Calculations on the reaction GeH4(g) → GeH3* + H* (dissociative adsorption; GeH3 goes to the Ga atom and H to the N atom) at two bonded surface atoms (bare Ga and bare N) on bare (11-20) face of GaN (simulation cell of area 1.14 nm²) with r2SCAN+rVV10 yield a length of the newly formed Ge–Ga bond in the product of 2.42 Å and a length of the newly formed H–N bond in the product of 1.02 Å.